Calculated properties

According to r2SCAN meta-GGA, the (510) face of Pd7Ga3 (space group C2/m) (Pd termination above Pd and Pd3Ga3) has a vacuum work function of 4.8 eV.
According to r2SCAN meta-GGA, the (0001) surface of NiRhF6 (space group R-3) (ending in 3 F over Rh) has a vacuum work function of 8.9 eV.
Measurements on C (diamond, Fd-3m) find a work function of 4.8 eV (natural diamond). At the r2SCAN meta-GGA level, the (111) face of diamond (carbon) (C termination above C) shows a vacuum work function of 4.9 eV.
According to r2SCAN meta-GGA, the (111) surface of Mn3Co20B6 (space group Fm-3m) (ending in Co over MnCo6) has a vacuum work function of 4.7 eV.
According to r2SCAN meta-GGA, the (0001) face of Mn3C2 (space group R-3c) (C termination above 3 Mn) has a vacuum work function of 4.9 eV.
At the r²SCAN+rVV10 level, the (001) face of La3SnN2 (space group Pmmn) (Sn termination above 2 La) shows a vacuum work function of 2.9 eV.
According to r2SCAN meta-GGA, the (110) face of TaNiGa (space group F-43m) (a half-occupied layer of TaNiGa termination above TaNiGa) has a vacuum work function of 4.2 eV.
According to r2SCAN meta-GGA, the (001) surface of SmPt2Si2 (space group P4/nmm) (ending in half a plane of Sm over Pt) has a vacuum work function of 2.2 eV.
At the r²SCAN+rVV10 level, the (111) surface of ThAs (space group Fm-3m) (ending in Th over As) shows a vacuum work function of 3.5 eV.
At the r2SCAN meta-GGA level, the (001) face of YFe2Ge2 (space group I4/mmm) (Y termination above Ge) shows a vacuum work function of 2.5 eV.
At the r2SCAN meta-GGA level, the (011) face of DyCr6Ge6 (space group Amm2) (2 Ge termination above 2 Cr) shows a vacuum work function of 4.6 eV.
At the r2SCAN meta-GGA level, the (001) face of FeSnRuO6 (space group P42nm) (a half-occupied layer of FeO2 termination above RuO2) shows a vacuum work function of 5.1 eV.
At the r2SCAN meta-GGA level, the (103) face of Ru2Al3 (space group I4/mmm) (Al termination above Ru) shows a vacuum work function of 4.6 eV.
At the r2SCAN meta-GGA level, the (10-1) face of ordered NiGe0.75Si0.25 (space group P21/m) (Ge termination above Ni) shows a vacuum work function of 4.7 eV.
According to r2SCAN meta-GGA, the (100) face of ScFe4Al (space group F-43m) (2 Fe termination above Al) has a vacuum work function of 3.7 eV.
According to r2SCAN meta-GGA, the (001) face of NiCu2Zn (space group P4/mmm) (2 Cu termination above NiZn) has a vacuum work function of 4.4 eV.
At the r2SCAN meta-GGA level, the (101) face of Sc2RuIn (space group P4/mmm) (a half-occupied layer of In termination above Sc) shows a vacuum work function of 3.5 eV.
At the r2SCAN meta-GGA level, the (101) face of LaCu2Ge2 (space group I4/mmm) (a half-occupied layer of La termination above Cu) shows a vacuum work function of 2.9 eV.
According to r2SCAN meta-GGA, the (10-11) face of HgIn (space group R-3m) (a half-occupied layer of In termination above Hg) has a vacuum work function of 4.0 eV.
At the r²SCAN+rVV10 level, the (10-119) face of Sb16Te3 (space group R-3m) (Sb16Te3 termination above Sb16Te3) shows a vacuum work function of 4.3 eV.
According to r2SCAN meta-GGA, the (010) face of LaNi2AsN (space group Cmcm) (La termination above 2 N) has a vacuum work function of 1.9 eV.
At the r2SCAN meta-GGA level, the (10-10) face of TmMn2 (space group P63/mmc) (Tm2Mn termination above Mn) shows a vacuum work function of 3.5 eV.
According to r2SCAN meta-GGA, the (110) face of Ca5AuZn2 (space group I4/mcm) (Ca4Zn2 termination above Zn) has a vacuum work function of 3.1 eV.
At the r2SCAN meta-GGA level, the (100) surface of NbCuGa2 (space group P4/mmm) (ending in CuGa over NbGa) shows a vacuum work function of 4.5 eV.